r2SCAN+rVV10 run on cupric telluride (Fm-3m) finished: spin polarisation of the current, negative for the minority spin = 0.00 %, root-mean-square Fermi velocity = 9.84 10⁵ m/s, lowest plasma frequency of any direction = 7.81 eV, resistivity times mean free path = 8.2 10⁻¹⁶ Ω m², resistivity times mean free path, along the best axis = 8.2 10⁻¹⁶ Ω m², resistivity times mean free path, along the worst axis = 8.2 10⁻¹⁶ Ω m²
DFT-r2SCAN run on NdNiAl4Ge2 (R-3m) finished: spin polarisation of the current, negative for the minority spin = 0.00 %, lowest plasma frequency of any direction = 2.66 eV, highest plasma frequency of any direction = 3.75 eV, resistivity times mean free path = 31.1 10⁻¹⁶ Ω m², resistivity times mean free path, along the best axis = 25.5 10⁻¹⁶ Ω m², resistivity times mean free path, along the worst axis = 55.3 10⁻¹⁶ Ω m²
r2SCAN+rVV10 run on KBaBiCdO6 (F-43m) finished: spin polarisation of the current, negative for the minority spin = -71 %, root-mean-square Fermi velocity = 2.09 10⁵ m/s, lowest plasma frequency of any direction = 2.16 eV, resistivity times mean free path = 24.4 10⁻¹⁶ Ω m², resistivity times mean free path, along the best axis = 24.4 10⁻¹⁶ Ω m², resistivity times mean free path, along the worst axis = 24.4 10⁻¹⁶ Ω m²
r2SCAN+rVV10 run on HgIn (R-3m) finished: spin polarisation of the current, negative for the minority spin = 0.00 %, root-mean-square Fermi velocity = 14.29 10⁵ m/s, lowest plasma frequency of any direction = 9.13 eV, resistivity times mean free path = 8.4 10⁻¹⁶ Ω m², resistivity times mean free path, along the best axis = 7.8 10⁻¹⁶ Ω m², resistivity times mean free path, along the worst axis = 8.7 10⁻¹⁶ Ω m²